DFT (r2SCAN) gives MnSi (space group #194) (starting from the NiAs-type structure) (remark: doubtful: it includes the strain energy of another functional's geometry) an energy per atom referenced to the P213 structure of 202.6 meV atom⁻¹.
DFT (PBE) predicts that Mg2Cd2Se3Te (space group P3m1) has an E_f of -0.85 eV per atom.